DFT results

Cu substituting for Si at the coincidence interface of Si-terminated CoSi2(111) with β-Si3N4(0001), one solute atom per 0.49 nm², matched at 4:1 surface cells, rotated by 0°, Si3N4 strained by -1.2% and -1.2%
functional: PBEsol
remark: the same calculation in r2SCAN missed its lab check; an idealized interface, with no sites tried inside the Si3N4; the fracture surfaces are metastable
Rice-Wang strengthening energy per solute atom (positive = strengthening, negative = embrittling), solute remaining on the CoSi2 surface: 0.32 eV

Ru atom inserted into amorphous Al3O3N, electron chemical potential at midgap
functional: HSE06 on r²SCAN geometries
remark: not checked against measurements; a learned potential made the glass
thermodynamically stable charge state: 2 e

reaction TiCpCl2* → TiCl2* + (Cp)* on Al-terminated γ-TiAl(110)
functional: rev-vdW-DF2
Ti–C distance in the transition state, breaking bond: 3.68 Å
magnitude of the TS imaginary frequency with the slab atoms held fixed: 14 1/cm
Q_ads^TS (Bader, net): -1.29 e
zero-point energy contribution to the forward activation barrier: -0.07 eV

β-N4Si3, Mg-on-Si substitution complexed with H at an interstitial site, charge 0, Cs symmetry, local vibrational mode: the 2nd highest of 3 found about its light atoms, a bend or wag of H across its bond to N
functional: HSE06 at r²SCAN's lattice
remark: may lie within the host's longitudinal optical band
harmonic vibrational frequency: 1162 1/cm

the reaction Si3H8* + F* → SiH3SiH2SiH2* + HF* on Si-terminated TaSi2(10-12)
functional: r²SCAN+rVV10//rev-vdW-DF2
remark: the same calculation in rev-vdW-DF2 missed its lab check; a lower path, on which other bonds change too, may exist; only an estimate, as no saddle converged
reaction barrier referenced to the separately adsorbed reactants: 2.04 eV

vapor-phase conversion of MoO2Cl2 and Si2H6 into MoH(O)2Cl and SiH3SiH2Cl by exchange of ligands
functional: ωB97M-V//ωB97X-D3(BJ)
remark: not checked against measurements
ΔHr(T = 298 K): 34.6 kJ/mol
Gibbs free energy of reaction at 100 °C and 1 bar: 25.6 kJ/mol
Gibbs free energy of reaction at 200 °C and 1 bar: 23.4 kJ/mol
Gibbs free energy of reaction at 300 °C and 1 bar: 21.2 kJ/mol
Gibbs free energy of reaction at 400 °C and 1 bar: 19.0 kJ/mol

In–O cleavage of [In(OH)3-OSi(OH)3]⁻(aq) by HF2⁻(aq) (In silicate cluster model), 3 additional explicit waters, etchant concentration 1 mol/L, via initial coordination of the entering group to the metal
functional: ωB97M-V/SMD//B3LYP-D4
remark: this method missed its lab check; continuum solvation is poor at so high a charge; includes the metal's uptake of water; the metal may hold too few waters; forms with a further bridge, which can be much lower, were left out
electronic energy of the third intermediate relative to the separated reactants (with the bond whole and a new group other than water on the metal): -93.9 kJ/mol
electronic energy of the fourth transition structure (breaking of the In–O bond) measured from the reactants at infinite separation: -86.4 kJ/mol
E_elec(PC) rel. to isolated reactants: -103.8 kJ/mol

wurtzite ZnO with Be on 8.33% of the cation sites, (0001) film at -1% biaxial strain, one quasi-random Zn44Be4O48 cell, single domain
functional: r²SCAN+rVV10
remark: not checked against measurements
piezoelectric tensor element e33: 1.16 C/m²
piezoelectric tensor element e31: -0.73 C/m²
piezoelectric tensor element e15: -0.56 C/m²
e31,f piezoelectric coefficient of a substrate-clamped film: -1.28 C/m²

clean 2×1-reconstructed Si(001) surface with one C impurity just beneath the reaction site, reaction GeH4(g) → GeH3* + H* (dissociative adsorption) at the two atoms of one dimer (bare Si and bare Si), 2.36 nm² simulation cell
functional: r²SCAN+rVV10
remark: this method missed its lab check on barriers; a barrierless path may exist
forward reaction barrier from the adsorbed state: 0.24 eV
relative energy of the transition state (zero = separated reactants): -0.17 eV
ΔE‡_rev: 2.39 eV
overall energy barrier (largest rise from any state to a later one): 0.24 eV

Si0.5Ge0.5(100)-(2×1), with one H on each dimer atom, etch step (*Ge)2(*SiH)GeH + H2O2(g) → (*Ge)2GeH(OH) + *SiH(OH) (H2O2 breaking the Ge-Si dimer bond), 1.22 nm² cell
functional: ωB97M-V//r²SCAN+rVV10
remark: not checked against measurements; one random arrangement of the alloy
product energy with respect to the separated reactants: -4.73 eV

gaseous TiCl4(NH3), name: amminetetrachlorotitanium
functional: binary-encounter-Bethe (BEB) theory on Hartree-Fock orbitals with an ωB97M-V threshold
remark: not checked against measurements; Hartree-Fock's electronic state may differ from DFT's
⟨σ_ion v⟩ for Maxwellian electrons at kT_e = 2 eV: 2.9e-16 m³/s
⟨σ_ion v⟩ for Maxwellian electrons at kT_e = 3 eV: 2.9e-15 m³/s
⟨σ_ion v⟩ for Maxwellian electrons at kT_e = 5 eV: 2.2e-14 m³/s
⟨σ_ion v⟩ for Maxwellian electrons at kT_e = 10 eV: 1.2e-13 m³/s

adsorption system of SOCl2 on hydroxylated TiO2(001) (anatase), 4.7 terminal OH nm^-2, non-dissociative adsorption, θ = 0.78 nm⁻²
functional: HSE06-D3//r²SCAN+rVV10
remark: not checked against measurements; the real surface's reconstruction is left out
binding energy to the surface (negative if bound): -0.67 eV